{"formula": "(110) BeH2 surface", "sg": "I-42d", "case": "11.1-Å-thick slab", "xc": "PBEsol+D3", "γ_surf [J/m^2]": 1.20}
{"formula": "(100) AgAl3 surface", "sg": "P4/nmm", "case": "5.7-Å-thick slab", "xc": "DFT-LDA", "theoretical VBM–CBM gap [eV]": 0.00}
{"formula": "(11-20) Pb2CdSeTe2 surface", "sg": "P3m1", "case": "8.7-Å-thick slab", "xc": "WC", "electron affinity χ [eV]": 3.91}
{"formula": "Pt7Zn2", "sg": "P-31m", "xc": "SOGGA11", "electronic DOS in a window of about ±0.4 eV centered on the Fermi energy [states/eV per atom]": 0.717}
{"formula": "(001) Y2Al3Si2 surface", "sg": "C2/m", "case": "6.4-Å-thick slab", "xc": "HSE", "E_vac − E_F [eV]": 3.47}
{"formula": "La3Zn2Ga", "sg": "P4/mmm", "case": "lithium atom occupying a zinc lattice site, site fraction 1/8", "xc": "HISS", "electronic DOS in a window of about ±0.4 eV centered on the Fermi energy [states/eV per atom]": 0.715}
{"formula": "MnFe3Co", "sg": "Imm2", "case": "(100) surface, 3.6 Å film", "xc": "HISS", "electronic DOS in a window of about ±0.2 eV centered on the Fermi energy [states/eV per atom]": 0.165, "DOS spin polarization near E_F [%]": 51.34, "maximum local spin moment [μ_B]": 4.138}
{"formula": "BiI2Br", "sg": "P1", "xc": "HSE06+D3(BJ)", "compression modulus [GPa]": 14}
{"formula": "Pt3Cu4Al", "sg": "R3m", "xc": "DFT-LDA", "electronic DOS in a window of about ±0.4 eV centered on the Fermi energy [states/eV per atom]": 0.564}
{"formula": "Pb2CdS2Se", "sg": "P1", "xc": "HSE", "theoretical E_g (direct) [eV]": 1.708, "hole eff. mass (directional harmonic avg.) [m_e]": 0.513}
{"formula": "SrTlO2Br", "sg": "P21/m", "case": "(001) surface, 16.4 Å film", "xc": "HSE", "electron affinity χ [eV]": 2.99}
{"formula": "MoPt4Ni3", "sg": "C2/m", "case": "gold atom occupying a nickel lattice site (next to 4 Mo and 8 Pt), site fraction 1/12", "xc": "GGA-PBEsol", "remark": "doubtful: it relaxed to a cell whose proportions differ from the given one's by over 8%", "electronic DOS in a window of about ±0.4 eV centered on the Fermi energy [states/eV per atom]": 1.370, "DOS spin polarization near E_F [%]": -9.99, "M_tot per cell [μ_B]": 2.718, "maximum local spin moment [μ_B]": 0.291}
{"formula": "LaScHfPt2", "sg": "I-4m2", "case": "zirconium atom occupying a hafnium lattice site, dopant: Zr, 11.1%", "xc": "r²SCAN", "lattice constant a [Å]": 4.572, "unit-cell parameter c [Å]": 10.97, "mean dopant–neighbour distance over the 4 closest atoms [Å]": 2.704, "volume change per atom [%]": 0.131}
{"formula": "SnSeO5", "sg": "C2/c", "xc": "GGA-PBEsol", "V/N [Å³ per atom]": 14.4}
{"formula": "Ca2CoCuN2", "sg": "Pmmm", "xc": "r²SCAN", "theoretical largest energy gap near the Fermi level [eV]": 0.453, "theoretical gap between the highest occupied and lowest unoccupied levels [eV]": 0.453}
{"formula": "(110) LaYInGa surface", "sg": "F-43m", "case": "5.3-Å-thick slab", "xc": "rMS-RPBEl", "E_vac − E_F [eV]": 2.92}
{"formula": "ScCu4Sn", "sg": "F-43m", "case": "zinc atom occupying a copper lattice site, site fraction 1/16", "xc": "r²SCAN", "lattice constant a [Å]": 7.077, "mean dopant–neighbour distance over the 6 closest atoms [Å]": 2.493, "volume change per atom [%]": 1.129}
{"formula": "(110) Sc5Pd4Au surface", "sg": "P4/mmm", "case": "9.2-Å-thick slab", "xc": "HSE12", "electronic DOS in a window of about ±0.2 eV centered on the Fermi energy [states/eV per atom]": 0.468}
{"formula": "Cs2Li2TiO4", "sg": "P-1", "case": "nitrogen atom occupying an oxygen lattice site (site 2 of 4), site fraction 1/16", "xc": "r²SCAN+rVV10", "theoretical largest energy gap near the Fermi level [eV]": 2.346, "theoretical gap between the highest occupied and lowest unoccupied levels [eV]": 1.296}
{"formula": "(101) V8Mo surface", "sg": "I4/mmm", "case": "11.3-Å-thick slab", "xc": "r²SCAN+SOC", "electronic DOS in a window of about ±0.2 eV centered on the Fermi energy [states/eV per atom]": 1.274}
{"formula": "GdCuOSe", "sg": "P4/nmm", "xc": "r²SCAN+SOC", "remark": "doubtful", "maximum local spin moment [μ_B]": 6.724, "maximum absolute local orbital moment [μ_B]": 0.001}
{"formula": "2H-ScCuO2", "case": "lanthanum atom occupying a scandium lattice site, site fraction 1/8", "xc": "MS-PBEl", "theoretical largest energy gap near the Fermi level [eV]": 2.373, "theoretical gap between the highest occupied and lowest unoccupied levels [eV]": 2.373, "measured": "undoped ScCuO2 (phase not stated): optical gap = 3.3 eV"}
{"formula": "Rb3Na6SbAs2O12", "sg": "I222", "xc": "MACE-MPA-0 (machine-learned potential)", "V/N [Å³ per atom]": 17.1}
{"formula": "In2Al5P4As3", "sg": "R3m", "case": "neutral missing arsenic atom (site 3 of 3), 42-site supercell", "xc": "r²SCAN", "remark": "doubtful", "M_tot per cell [μ_B]": 1}